First-principles data

Compound, Space group, Case, Theory, Remark, Result, lab value
Tb2CoS4, "Fd-3m, No. 227", -, PBE, -, formation energy from the elements -1.71 eV atom⁻¹, -
LaCrO2S, "P4/mmm, No. 123", -, PBE, not the ground state, calculated VBM–CBM gap 0.00 eV, -
CaCd2As2, "P-3m1, No. 164", -, PBE, -, cell length a 4.452 angstrom; c-axis length 7.228 angstrom; calculated density 5.552 g/cm³; mean NN distance 2.807 angstrom, "a = 4.391, c = 7.184 Å (CaAl2Si2 type, X-ray diffraction), density 5.74 g/cm³ (CaAl2Si2 type, X-ray density, X-ray diffraction)"
La2AlTaO7, "Cmmm, No. 65", -, PBEsol, -, V/N 14.0 Å3/atom, -
tungsten disulfide, "P63/mmc, No. 194", -, optB88-vdW, -, frequency of the lowest Γ-point optical mode (negative values denote imaginary frequencies) 25.87 cm⁻¹, -
CoTi, Pm-3m, -, revPBE, -, magnetic moment 0.40 μB/atom, -
WSeTe, "P63mc, No. 186", -, HSE06@PBE, -, calculated VBM–CBM gap 1.08 eV, -
Zr4CP4, I4/mmm, -, PET-OMAD-S (machine-learned potential), doubtful: the cell is unstable against strain in DFT, VRH shear modulus G 16.95 GPa; Hill Young's modulus E_H 47.83 GPa; second-order elastic constant C11 167.7 GPa; second-order elastic constant C12 77.67 GPa; second-order elastic constant C13 61.49 GPa; second-order elastic constant C33 103.2 GPa, -
Rb2AgInF6, Fm-3m, -, PBEsol, -, V/N 17.6 Å3/atom, -
yttrium niobate, "P-4m2, No. 115", P = 5 GPa, r2SCAN, -, cell length a 3.547 angstrom; c-axis length 5.324 angstrom; calculated density 6.093 g/cm³; mean NN distance 2.090 angstrom; smallest separation between any niobium atom and another atom 2.015 angstrom, "YNbO4 (β-fergusonite, C2/c) at ambient pressure: density 5.57 g/cm³ (calculated from cell)"
PtCuTe2, P4/mmm, -, PET-OMat-S (machine-learned potential), -, frequency of the lowest Γ-point optical mode (negative values denote imaginary frequencies) 18.94 cm⁻¹, -
InGaPAs, R3m, on the lattice of InAlPAs, PBE, -, frequency of the lowest Γ-point optical mode (negative values denote imaginary frequencies) 54.99 cm⁻¹, -
HfSnSe2Te2, -, "two-dimensional crystal, in-plane strain: +0.5%, biaxial", PBEsol, -, mean NN distance 2.729 angstrom; height difference Δz between the highest and lowest atoms 3.383 angstrom; shortest bond length from Te to its first coordination sphere 2.908 angstrom; longest Te bond length in the first coordination shell 2.953 angstrom, -
SnSi3O8, "P3m1, No. 156", -, rigid-ion Morse (force field), -, frequency of the lowest Γ-point optical mode (negative values denote imaginary frequencies) -169.3 cm⁻¹, -
Pt3Pd, "Cmmm, No. 65", -, LDA, -, electronic density of states near the Fermi level (within about 0.2 eV) 1.808 states/eV per atom, -
K5Cl4I, "R-3m, No. 166", -, PET-OMat-S (machine-learned potential), -, V/N 35.0 Å3/atom, -